ordered Mo<sub>0.5</sub>W<sub>0.5</sub>Si<sub>2</sub> [Cmmm, No. 65], (010) surface plane, thickness t = 11.7 Å by LDA -> D(E) averaged from about 0.2 eV below to about 0.2 eV above E<sub>F</sub> 0.403 states/eV per atom